Computed values

Q: What does transition-state theory on PBEsol give for an isolated Al adatom at the B-type step (triangular microfacet) on Hf(0001) (remark: the same calculation in r2SCAN+rVV10 missed its lab check on barriers)?
A: The Γ_hop per path for step descent at 25 °C is 3.8e-05 s⁻¹, the Γ_hop per path for step descent at 100 °C is 0.10 s⁻¹, the Γ_hop per path for step descent at 250 °C is 800 s⁻¹ and the Γ_hop per path for step descent at 400 °C is 120000 s⁻¹.